With HSE, we obtain for ZnNi5 [Cmmm] (uniaxially strained by -1.5% along [100]) (remark: doubtful: the cells may be in different spin or electronic states, so their differences needn't come from the stated change) a net spin moment of 0.56 μB per atom.

With GGA-PBEsol, we obtain for GdAgOSe [P4/nmm] a net spin moment of 1.75 μB per atom.